First-principles data

Within HSE06 ΔSCF, an O atom (bonded to 2 Si at 1.62 to 1.64 Å with an angle of 138°; 2.5 Å from the defect's centre; 0.8 Å into the Si0.5Ge0.5 from the interface) at interstitial H (charge -1; 1.0 Å into the amorphous SiO2 from the interface) in a stack of Si0.5Ge0.5(001)/SiO2 heterostructure with the Si0.5Ge0.5 epitaxially strained to Si (remark: atoms' shifts narrowly missed their lab check; one small model of the interface; the alloy is an ordered stand-in; includes a wider rearrangement of the stack; atoms move off their sites; includes this model's interface dipole) is found to have a core-level O 1s binding-energy shift (relative to the mean line inside the amorphous SiO2 without the defect) of -1.96 eV. Within r2SCAN on HSE06 geometries, a silicon–silicon defect pair (SiHf–SiHf) in ferroelectric orthorhombic HfO2 (charge +1, spin 1/2, about C1 symmetry, nucleus: O with 1 Si at 1.81 Å and 2 Hf at 2.32 to 2.65 Å, with the most spin) (remark: a lower, rearranged state exists; the electron may be partly the host's own) is found to have a quadrupole coupling eQVzz/h of ¹⁷O of -9.20 MHz and a net spin on the atom (in its Voronoi cell) of 0.663 electrons. The reaction Cu* + 2 HCl(g) + NH3(g) → Cu vacancy holding 2 H + CuCl2(NH3)(g) at a top Cu atom (originally bonded to 3 O) on bare CuO(111) (1.39 nm² cell) was studied in r2SCAN+rVV10 (remark: not checked against measurements; another spin state is close in energy; r2SCAN+rVV10 distorts this crystal's cell), where its overall reaction energy per atom removed equals -1.56 eV. Within rev-vdW-DF2, H loss from adsorbed SiH4 to give SiH3* and H* on the Ni/Si termination of NiSi(111) after preadsorption of 1.7 CH2CHCH2/nm² (in-plane cell area 1.16 nm²) (remark: this method missed its lab check on clean surfaces' barriers; it may split as it lands) is found to have an activation barrier from the adsorbed reactant of 0.12 eV. The band of the antisymmetric Ti-Cl stretch of Cl bonded to Ru and Ti (one mode per cell) at the reacting site after the step TiCl3* → TiCl2* + Cl* (earlier: TiCl4 dissociates at its bond to Cl) on Ru(0001) (clean) (in-plane cell area of 1.0 nm²) was studied in r2SCAN+rVV10 (remark: not checked against measurements; the product may have lower forms), where its infrared intensity (per cell, field normal to the surface) equals 0.1 km/mol. B on Si's site next to O on N's site in Si2N2O (space group Cmc21) (charge +1, spin 1/2, about C1 symmetry, nucleus: Si with 1 O at 1.60 Å and 3 N at 1.69 to 1.82 Å, 1.82 Å from the atom with the most spin) was studied in PBEsol on HSE06 geometries (remark: the isotropic part lacks core polarization), where its isotropic ²⁹Si hyperfine coupling a equals 14.6 MHz and its axial ²⁹Si hyperfine coupling b (A∥ = a + 2b) equals 0.14 MHz. a slab of Pca2_1 ZrO2(111) in contact on both sides with the (111) surface of short-circuited vanadium electrodes (6 cation planes thick, bcc V strained to fit the film, abrupt single-domain model, polarization counted from cubic fluorite, at the interface that the polarization points away from) was studied in r2SCAN+rVV10 (remark: not checked against measurements; an electrode reconstructed), where its distance from the film's outermost cations to the electrode's first plane equals 2.38 Å, its buckling of the electrode's first plane equals 0.31 Å, its Bader charge of the nearer half of the electrode equals 3.27 e/nm², its mean Bader charge of the film's outermost O equals -1.36 e and its greatest height of the film's O beyond its outermost cations equals 1.32 Å. Within r2SCAN ΔSCF on r2SCAN+rVV10 geometries, a Cl atom (in Cl4Si2; bonded to Si, and to La of the surface; one of 2 alike) of reacted Si2Cl6 (split into Cl4Si2 (on La and O) and 2 × Cl (on La)) on pristine (0001) facet of hexagonal-phase La2O3 (surface concentration Γ = 0.83 nm⁻²) (remark: not checked against measurements; other products may be lower; a little less sure, as it converged slowly) is found to have a core-level Cl 2p3/2 binding-energy shift (relative to Cl bonded to Si in gaseous Si2Cl6) of -2.23 eV and a final-state (screening) part of the Cl 2p3/2 shift (relative to Cl bonded to Si in gaseous Si2Cl6) of -1.11 eV. Within HSE06 ΔSCF on r2SCAN+rVV10 geometries, a C atom (in C6H14NSi; bonded to 3 H and Si; one of 2 alike) of the adsorbed product of the step O-H* + SiMe3(NC4H8) → O-SiMe2(NC4H8)* + CH4 on SiO2(101) (α-cristobalite, single SiOH: 4.9 nm⁻²) (surface concentration Γ = 0.61 nm⁻²) (remark: not checked against measurements; the product may have lower forms) is found to have a core-level C 1s binding-energy shift (relative to C bonded to 3 H and Si in gaseous SiMe3(NC4H8)) of 0.36 eV. Within harmonic transition-state theory on r2SCAN+rVV10//rev-vdW-DF2, the H-transfer step from adsorbed CHC to the Ir(100) surface, CHC* → C2* + H* (remark: the same calculation in rev-vdW-DF2 missed its lab check on barriers) is found to have a log10 of the forward rate constant in s⁻¹ (200 °C) of -0.4, a log10 of the forward rate constant in s⁻¹ (300 °C) of 2.0, a log10 of the forward rate constant in s⁻¹ (400 °C) of 3.7 and a log10 of the backward rate constant in s⁻¹ (300 °C, per site at unit coverages) of 7.1. The reaction BCl* → B* + Cl* (decomposition of an adsorbed fragment; the group's Cl moves to a surface Ge atom that is bonded to its site) bridging neighbouring atoms of two dimers in one row (Si and Si) on otherwise clean Si0.5Ge0.5(001)(2×1) of an unrelaxed epilayer lattice-locked to silicon, −2.0% biaxial strain (A = 2.36 nm² per surface cell) was studied in RPBE//r2SCAN+rVV10 (remark: r2SCAN+rVV10 missed its lab check on barriers; a state with two lone dangling bonds may have a lower, spin-polarized form; one random arrangement of the alloy; the reference surface relaxed to a lower form), where its activation barrier equals 1.29 eV and its reverse barrier equals 0.92 eV. A surface Ta atom (bonded to H and 10 Ta, and to 2 Si of the adsorbate; 0.1 Å above the adsorbate-free surface's top heavy atom) beside reacted Si2H6 (split into H2Si2 (on Ta) and 4 × H (on Ta)) on Ta(110) (clean surface) (surface concentration Γ = 0.81 nm⁻²) was studied in r2SCAN ΔSCF on r2SCAN+rVV10 geometries (remark: its lab check passed, but had no case like this; other products may be lower), where its core-level Ta 4f7/2 binding energy (from the Fermi level, calibrated to one measured line) equals 21.95 eV, its core-level Ta 4f7/2 binding-energy shift (relative to the substrate's own line) equals 0.38 eV, its initial-state part of the Ta 4f7/2 shift (relative to the substrate's own line) equals 0.35 eV and its final-state (screening) part of the Ta 4f7/2 shift (relative to the substrate's own line) equals 0.03 eV. Within r2SCAN ΔSCF on r2SCAN+rVV10 geometries, a C atom (in a molecule with no bond to the surface; bonded to 3 H and C; one of 8 alike) of intact adsorbed Hf(NEt2)4 on β-Si3N4(0001) (6.0 NH2/nm², 6.0 NH/nm²) (surface concentration Γ = 0.67 nm⁻²) (remark: its lab check passed, but had no case like this) is found to have a core-level C 1s binding energy (from the vacuum level of the adsorbate-free surface, calibrated to one measured line) of 289.17 eV. A C atom (bonded to O and Co; one of 2 alike) of intact adsorbed CoCp(CO)2 on clean GaAs(110) surface (surface concentration Γ = 0.74 nm⁻²) was studied in r2SCAN on r2SCAN+rVV10 geometries (remark: less sure, as electrons probably drifted into a level that the hole pulls down), where its Bader charge of C (with the core hole, counting its charge) equals 0.37 e and its adsorbate's gain of Bader electrons with the core hole (which overstates the charge transfer) equals 0.41. Within HSE06 ΔSCF on r2SCAN+rVV10 geometries, a C atom (bonded to H, 2 C and Mg; C-C 1.40 to 1.43 Å, C-Mg 2.42 Å) of intact adsorbed MgCp2 on non-crystalline Al2O3 carrying 7.2 fluorine atoms per nm² of surface (surface concentration Γ = 0.90 nm⁻²) (remark: not checked against measurements; one small patch, and a learned potential made the glass; the surface is metastable, as it has a lower form; partly dissociated, with a bond stretched by over 18%; a bond of the surface opens) is found to have a core-level C 1s binding-energy shift (relative to C bonded to H, 2 C and Mg in gaseous MgCp2) of 0.89 eV. The reaction HF(g) → HF(surface, split or whole) on initially clean rutile SnO2(110) with 4.7 adsorbed HF molecules per nm² (surface area of 1.29 nm² per cell) was studied in RPBE//r2SCAN+rVV10 (remark: not checked against measurements; sensitive to the slab's thickness), where its mean reaction energy (from zero up to this coverage) equals -1.31 eV and its mean reaction energy (from 3.1 per nm² up to this coverage) equals -1.14 eV.